Calculated properties

| Crystal | Case | Method | Remark | Result |
|---|---|---|---|---|
| gaseous CoCp(CO)(NH3) | name: ammine(carbonyl)(cyclopentadienyl)cobalt | ωB97M-V//ωB97X-D3(BJ) | not checked against measurements; a ground state's spin is unsure; spin-contaminated | EA (adiabatic, anion made up of loosely associated fragments) 0.54 eV |
| hydroxylated monoclinic ZrO2(-111) with 4.5×10¹⁴ cm⁻² bridging OH groups | reaction O-Zr(C5H5)(NMe2)2* + O3 → O-Zr(NMe2)2(C5H5O3)* (oxidant's insertion; following O-H* + ZrCp(NMe2)3 → O-Zr(C5H5)(NMe2)2* + HNMe2; the grafted Zr is bonded to two O of the surface), 1.33 nm² surface cell | transition-state theory on HSE06-D3(BJ)//r2SCAN+rVV10 | not checked against measurements; a higher saddle may lie on the way; an electron probably moves on adsorption; one determinant describes ozone poorly; the surface has already gained unpaired spins | log10 of the surface reaction rate constant in s⁻¹, starting from the adsorbed state, at 100 °C -6.4; log10 of the surface reaction rate constant in s⁻¹, starting from the adsorbed state, at 200 °C -2.2; log10 of the surface reaction rate constant in s⁻¹, starting from the adsorbed state, at 300 °C 0.6; log10 of the surface reaction rate constant in s⁻¹, starting from the adsorbed state, at 400 °C 2.5 |
| Sc-doped rocksalt AlN with 50% of the cation sites substituted | stress-free, Al24Sc24N48 SQS supercell, one configuration | HSE06 on r2SCAN+rVV10 geometries | this method missed its lab check | calculated band-gap energy (counting any defect levels) 1.99 eV |
| vacancy-compensated Lu-doped Hf0.5Zr0.5O2 (monoclinic, P21/c) with 6.25% Lu on cation sites and 1.56% vacancies on O sites | Hf15Zr15Lu2O63 SQS supercell, one configuration, matched to the polar phase's (001) plane at -2% biaxial strain, own lowest-energy orientation | r²SCAN | not checked against measurements | mean static relative permittivity at constant strain 17.7; ε_⊥ at constant strain (long axis ∥ film normal, twofold axis in the film plane) 15.4; average high-frequency dielectric constant ε_∞ 4.67; minimum principal static dielectric constant (clamped, constant strain) 15.0; intermediate principal component of the static permittivity tensor (clamped) 18.8; largest principal static ε_r at constant strain 19.2 |
| gaseous AgCl(PMe3) | name: chloro(trimethylphosphine)silver | ωB97M-V without VV10//ωB97X-D3(BJ) | not checked against measurements | α_iso (static, electronic) 16.2 Å3 |
| F/Si(100)-(2×1) with F-Si-Si-F dimers | etch step (*Si)SiF3 + HCl(g) → *SiH + SiClF3(g) (HCl breaking the last Si-Si back bond; once the site has reacted with 2 F2), 1.18 nm² surface cell | HSE06-D3(BJ)//r2SCAN+rVV10 | its k-points omit Γ, so the gap may be too wide; may include the relief of strain in an etched pit | calculated thin-slab band gap including surface states after the reaction step and removal of any gaseous product 2.09 eV; vacuum-aligned highest occupied level of the product slab, free of gaseous products -7.17 eV; slab LUMO energy vs. vacuum after reaction, with any gas-phase product removed -5.08 eV |
| gas-phase dissociative electron attachment e⁻ + OSiMe3 → SiMe3 + O⁻ | parent molecule: trimethylsiloxyl radical | r2SCAN-D4//ωB97X-D3(BJ) | not checked against measurements | reaction threshold energy from thermochemistry at 0 K 3.51 eV |
| amorphous Ga-Zn mixed oxide with a molar Ga-to-Zn ratio of 1:1 | O atom (bonded to 2 Ga and 1 Zn at 1.87 to 1.99 Å), defect-free, melt-quenched sample 1 | LAK on r2SCAN geometries | such values missed their lab check; a learned potential made the glass | ¹⁷O quadrupolar coupling constant C_Q -4.74 MHz |